Sr2Au2Sn (Immm) by r²SCAN -> calculated E_gap with SO coupling 0.00 eV